Calculations on hfac ligand transfer from SiH₂OC(CF₃)(CHC(CF₃)(O))* to the Ir(100) surface to give SiH₂* (hfac: hexafluoroacetylacetonate) with harmonic transition-state theory on rev-vdW-DF2 (remark: this method missed its lab check on barriers; the saddle is mainly another motion than the bond's breaking; further bonds break past the saddle) yield a log10(kf/s⁻¹) at 200 °C of 10.4, a log10(kf/s⁻¹) at 300 °C of 10.8, a log10(kf/s⁻¹) at 400 °C of 11.2 and a log10 kb (s⁻¹ per site, unit coverages) at 300 °C of 8.2. With harmonic transition-state theory on optB88-vdW//rev-vdW-DF2, we obtain for the reaction H2O* → OH* + H* on Ru(0001) precovered with 2.5 acac per nm² (1.59 nm² cell, acac: acetylacetonate) (remark: the same calculation in rev-vdW-DF2 missed its lab check on clean surfaces' barriers) a log10(kf/s⁻¹) at 200 °C of 1.7, a log10(kf/s⁻¹) at 300 °C of 3.8, a log10(kf/s⁻¹) at 400 °C of 5.2 and a log10 kb (s⁻¹ per site, unit coverages) at 300 °C of 1.8. Calculations on the reaction CHCHCHC* → CCHCHC* + H* on Al/Ru-terminated RuAl(110) with harmonic transition-state theory on rev-vdW-DF2 (remark: this method missed its lab check on barriers) yield a log10(kf/s⁻¹) at 200 °C of 12.0, a log10(kf/s⁻¹) at 300 °C of 12.2, a log10(kf/s⁻¹) at 400 °C of 12.4 and a log10 kb (s⁻¹ per site, unit coverages) at 300 °C of 8.0. With harmonic transition-state theory on rev-vdW-DF2, we obtain for the reaction Rh(EtCp)(cod)* + O* → Rh(EtCp)* + cyclo[CH(O)CH2CH2CHCHCH2CH2CH]* on Rh(211) (cod: 1,5-cyclooctadiene) (remark: this method missed its lab check on barriers; an adsorbate's ring lies on the surface, and has nearly left its metal; the barrier may be far too high, as the path may not begin at the reactant's lowest pose; only an estimate, as no saddle converged) a log10 of the forward reaction rate per site in s⁻¹ at unit coverages and 200 °C of -9.4, a log10 of the forward reaction rate per site in s⁻¹ at unit coverages and 300 °C of -5.7, a log10 of the forward reaction rate per site in s⁻¹ at unit coverages and 400 °C of -3.0 and a log10 kb (s⁻¹ per site, unit coverages) at 300 °C of -12.7. Calculations on the reaction Cu(hfac)(cod)* → Cu(cod)* + hfac* on Al-terminated θ-CuAl2(001) precovered with 3.8 CH3 per nm² (1.83 nm² cell, cod: 1,5-cyclooctadiene, hfac: hexafluoroacetylacetonate) with harmonic transition-state theory on RPBE//rev-vdW-DF2 (remark: the surface itself rearranges; a bond is so stretched that an adsorbate may be little more than its pieces; an adsorbed state may be short-lived; it may split as it lands; the search may have missed a lower arrangement of the layer; may be too fast, as any rise to the separated fragments isn't counted) yield a log10(kf/s⁻¹) at 200 °C of 12.1, a log10(kf/s⁻¹) at 300 °C of 12.2 and a log10(kf/s⁻¹) at 400 °C of 12.3. With harmonic transition-state theory on optB88-vdW//rev-vdW-DF2, we obtain for the TiSi₂(111) surface reaction TiBr₄* → TiBr₃* + Br* (C54 structure, Si-terminated slab, 17.6 at./nm² of preadsorbed H) (in-plane cell area 1.36 nm²) (remark: the same calculation in rev-vdW-DF2 missed its lab check on clean surfaces' barriers; the surface itself rearranges; an adsorbed state may be short-lived; the layer has a lower arrangement that the search missed; the search may have missed a lower arrangement of the layer; may include a further rebuilding of the surface; may be too fast, as any rise to the separated fragments isn't counted) a log10(kf/s⁻¹) at 200 °C of 3.4, a log10(kf/s⁻¹) at 300 °C of 5.0 and a log10(kf/s⁻¹) at 400 °C of 6.1. With harmonic transition-state theory on rev-vdW-DF2, we obtain for the reaction Hf(N(CH3)2)Cp(NH)* → HfCp(NH)* + N(CH3)2* on Hf/N-terminated HfN(100) (remark: this method missed its lab check on barriers) a log10(kf/s⁻¹) at 200 °C of -1.0, a log10(kf/s⁻¹) at 300 °C of 1.5, a log10(kf/s⁻¹) at 400 °C of 3.3 and a log10 kb (s⁻¹ per site, unit coverages) at 300 °C of 6.0. Calculations on loss of a C atom from CCHCHC* to the Pt(111) surface, leaving CHCHC* + C* with harmonic transition-state theory on optB88-vdW//rev-vdW-DF2 (remark: the same calculation in rev-vdW-DF2 missed its lab check on barriers) yield a log10(kf/s⁻¹) at 200 °C of -5.7, a log10(kf/s⁻¹) at 300 °C of -2.4, a log10(kf/s⁻¹) at 400 °C of 0.0 and a log10 kb (s⁻¹ per site, unit coverages) at 300 °C of 1.5. With harmonic transition-state theory on RPBE//rev-vdW-DF2, we obtain for the reaction CHCHCHCHC* → CHCHCHC* + CH* on Al/Cu-terminated η2-CuAl(001) (axes b < c < a) a log10(kf/s⁻¹) at 200 °C of -3.9, a log10(kf/s⁻¹) at 300 °C of -1.0, a log10(kf/s⁻¹) at 400 °C of 1.1 and a log10 kb (s⁻¹ per site, unit coverages) at 300 °C of 3.0. With harmonic transition-state theory on RPBE//rev-vdW-DF2, we obtain for the reaction Si2H6* → 2 SiH3* on Si-terminated PtSi(011) (axes b < a < c) precovered with 15.8 Si per nm² (in-plane cell area 1.58 nm²) (remark: the search may have missed a lower arrangement of the layer; the reactant is unbound in this method, so this means little) a log10(kf/s⁻¹) at 200 °C of 0.2, a log10(kf/s⁻¹) at 300 °C of 2.3 and a log10(kf/s⁻¹) at 400 °C of 3.7. Calculations on Si₃H₈* + F* → SiH₃SiH₂SiH₂* + HF* on Mo/Si-terminated tetragonal MoSi₂(110) with harmonic transition-state theory on r2SCAN+rVV10//rev-vdW-DF2 (remark: the same calculation in rev-vdW-DF2 missed its lab check on barriers; an adsorbate has partly split) yield a log10 of the forward reaction rate per site in s⁻¹ at unit coverages and 200 °C of -0.5, a log10 of the forward reaction rate per site in s⁻¹ at unit coverages and 300 °C of 1.9 and a log10 of the forward reaction rate per site in s⁻¹ at unit coverages and 400 °C of 3.6. With harmonic transition-state theory on r2SCAN+rVV10//rev-vdW-DF2, we obtain for the reaction MoF5* + SiI3* → MoF4* + SiFI3* on Si-terminated Mo5Si3(110) (remark: the same calculation in rev-vdW-DF2 missed its lab check on barriers) a log10 of the forward reaction rate per site in s⁻¹ at unit coverages and 200 °C of 1.3, a log10 of the forward reaction rate per site in s⁻¹ at unit coverages and 300 °C of 3.5 and a log10 of the forward reaction rate per site in s⁻¹ at unit coverages and 400 °C of 5.0. With harmonic transition-state theory on optB88-vdW//rev-vdW-DF2, we obtain for SiH₂Cl₂* dissociating to SiH₂Cl* + Cl* on Ni/Si-terminated NiSi(111) at 1.9 Me-amd/nm² (1.54 nm² cell, Me-amd: N,N'-dimethylacetamidinate) (remark: the same calculation in rev-vdW-DF2 missed its lab check on clean surfaces' barriers; an adsorbed state may be short-lived; the search may have missed a lower arrangement of the layer; getting through the layer probably has a higher barrier; an earlier saddle may be higher) a log10(kf/s⁻¹) at 200 °C of 11.6, a log10(kf/s⁻¹) at 300 °C of 11.6 and a log10(kf/s⁻¹) at 400 °C of 11.5. With harmonic transition-state theory on r2SCAN+rVV10//rev-vdW-DF2, we obtain for the reaction chd* → cyclo[CH₂CHCHCHCHCH]* + H* on Mo(110) precovered with 2.9 (CH₃)₃CN per nm² (1.75 nm² cell, chd: 1,3-cyclohexadiene) (remark: the same calculation in rev-vdW-DF2 missed its lab check on clean surfaces' barriers; may be too fast, as any rise to the separated fragments isn't counted) a log10(kf/s⁻¹) at 200 °C of 10.3, a log10(kf/s⁻¹) at 300 °C of 10.8 and a log10(kf/s⁻¹) at 400 °C of 11.1. Calculations on the reaction Al(CH₃)₂Cl₂* + NiCl* → Al(CH₃)Cl₂* + Ni(CH₃)Cl* on the Al-terminated Ni₂Al₃(101̄1) surface with harmonic transition-state theory on optB88-vdW//rev-vdW-DF2 (remark: the same calculation in rev-vdW-DF2 missed its lab check on barriers; the saddle is only one stage's, and another may be higher; DFT didn't follow the whole path) yield a log10 of the forward reaction rate per site in s⁻¹ at unit coverages and 200 °C of 8.7, a log10 of the forward reaction rate per site in s⁻¹ at unit coverages and 300 °C of 9.3, a log10 of the forward reaction rate per site in s⁻¹ at unit coverages and 400 °C of 9.8 and a log10 kb (s⁻¹ per site, unit coverages) at 300 °C of 6.7. Calculations on the reaction Si3H8* → SiH3SiH2* + SiH3* on Co/Si-terminated CoSi(100) precovered with 3.2 Me-amd per nm² (1.56 nm² cell, Me-amd: N,N'-dimethylacetamidinate) with harmonic transition-state theory on optB88-vdW//rev-vdW-DF2 (remark: the same calculation in rev-vdW-DF2 missed its lab check on clean surfaces' barriers; it may split as it lands; the layer has a lower arrangement that the search missed; the barrier may be far too high, as the path may not begin at the reactant's lowest pose; the barrier may be too low, as DFT didn't follow the whole path) yield a log10(kf/s⁻¹) at 200 °C of -12.9, a log10(kf/s⁻¹) at 300 °C of -8.8 and a log10(kf/s⁻¹) at 400 °C of -6.0. Calculations on the elementary step cyclo[CH(SiI₂)CHCHCHCH]* → C5H5* + SiI₂* on HfSi(210) (Si termination, cell axes b < c < a) with harmonic transition-state theory on rev-vdW-DF2 (remark: this method missed its lab check on barriers) yield a log10(kf/s⁻¹) at 200 °C of 8.6, a log10(kf/s⁻¹) at 300 °C of 9.4, a log10(kf/s⁻¹) at 400 °C of 9.9 and a log10 kb (s⁻¹ per site, unit coverages) at 300 °C of 6.1. With harmonic transition-state theory on r2SCAN+rVV10//rev-vdW-DF2, we obtain for the reaction Al(CH₃)₃Cl* → Al(CH₃)₂Cl* + CH₃* on Al-terminated D0₂₃-ZrAl₃(110) (remark: the same calculation in rev-vdW-DF2 missed its lab check on barriers) a log10(kf/s⁻¹) at 200 °C of 8.1, a log10(kf/s⁻¹) at 300 °C of 8.9, a log10(kf/s⁻¹) at 400 °C of 9.5 and a log10 kb (s⁻¹ per site, unit coverages) at 300 °C of 2.7. With harmonic transition-state theory on optB88-vdW//rev-vdW-DF2, we obtain for decomposition of AlI₃* to AlI₂* + I* on Al/Ni-terminated NiAl(110) preloaded with 3.0 (EtCp)/nm² (in-plane cell area 1.64 nm²) (remark: the same calculation in rev-vdW-DF2 missed its lab check on clean surfaces' barriers; an adsorbed state may be short-lived; it may split as it lands; the saddle has no imaginary mode on a rigid slab; may be too fast, as any rise to the separated fragments isn't counted) a log10(kf/s⁻¹) at 200 °C of -2.2, a log10(kf/s⁻¹) at 300 °C of 0.3 and a log10(kf/s⁻¹) at 400 °C of 2.1.